Ba3GeO (space group Pm-3m) by GGA-PBEsol => incompressibility 42 GPa
TiFeBiSrO₆ (space group R3, no. 146) by r2SCAN meta-GGA (remark: not the ground state) => incompressibility 121 GPa
Pt₅ScAs (space group P4/mmm, no. 123) by MACE-MPA-0 (machine-learned potential) => incompressibility 192 GPa
K2ReF6 (space group P-3m1) by SevenNet-0+D3(BJ) (machine-learned potential) => incompressibility 32 GPa
Co₈Ir (space group I4/mmm, no. 139) by SevenNet-0 (machine-learned potential) => incompressibility 202 GPa
Pd₂Lu₂Li₂SiGe (space group R3m, no. 160) by r2SCAN meta-GGA => incompressibility 105 GPa
Sr2BiI (space group R-3m) by rev-vdW-DF2 => incompressibility 22 GPa
CdAg₂SiSTe₃ (space group Cm, no. 8), Cm order with 50% unlike pairs by PET-MAD-S 1.6 (machine-learned potential) => incompressibility 43 GPa
Ni₃Mo (space group Pm-3n, no. 223) by HSE06 hybrid DFT => incompressibility 253 GPa
Zn₃Cd₂S₄Te (space group R3m, no. 160) by PET-OMAD-S (machine-learned potential) => incompressibility 60 GPa
La4Y4SnGe3C2 (space group Amm2) by MACE-MPA-0 (machine-learned potential) => incompressibility 58 GPa
SnMg₂Te₃ (space group P-3m1, no. 164) by GGA-PBEsol => incompressibility 48 GPa